Simulation summary

1. AgCu2PSe4 in No. 111: MACE-MPA-0 (machine-learned potential) volume per atom 29 Å³ per atom